DFT results

TiNbCo3Al3 in Pmm2, on the lattice of TiNbRu3Al3; GGA-PBEsol; magnetization M 0.09 μB per atom
In8AsPS4 in Amm2; GGA-PBEsol; V/N 24.6 Å³/atom
BaZnO2 in P3121, +1% uniaxial strain along [0001]; r2SCAN meta-GGA; average electron effective mass 0.39 mₑ
C18H12N2O2 in P-1, No. 2; HSE06+D3(BJ); E_f -0.12 eV atom⁻¹
Ti2V2Si2C in Cm, No. 8, at 9 GPa; PET-OMAD-S (machine-learned potential); V/N 12.3 Å³/atom
C8H6Se2 in P21/c, No. 14; r²SCAN+D3(BJ); V/N 12.0 Å³/atom
rutile WO2 in P42/mnm, No. 136, -0.5% biaxial strain in the (100) plane; HSE06 hybrid DFT; DOS near E_F (about ±0.2 eV) 0.145 states/eV per atom
ZrCu4Ga in F-43m, No. 216; PET-OMat-S (machine-learned potential) (remark: without LO-TO splitting); maximum zone-center phonon frequency (no LO-TO splitting) 326 cm^-1